Calculated properties

compound & space group & system & theory & average volume per atom [A^3/atom] \\
\hline
Al$_3$PAs$_2$ & I$\bar{4}$m2 & (110)-plane biaxial strain: +1.6% & PET-OMat-S+D3(BJ) (machine-learned potential) & 22.2 \\